[optB88-vdW//rev-vdW-DF2] SiBrI3 adsorbed on the Si-terminated Mo5Si3(110) surface (remark: the same calculation in rev-vdW-DF2 missed its lab check): adsorption energy ΔE_ads (exothermic negative) = -2.56 eV, ΔE_form (ref. HBr(g), SiH4(g), HI(g), H2(g)) = -5.37 eV